| compound | case | functional | energy relative to the unstrained cell [meV/atom] | uniaxial stress, positive in tension [N/m] |
|---|---|---|---|---|
| V2MoReS8 | two-dimensional structure, +4.5% uniaxial strain in its plane, at right angles to a shortest lattice vector, other dimensions held | CHGNet 0.3.0 (machine-learned potential) | 8.846 | 1.736 |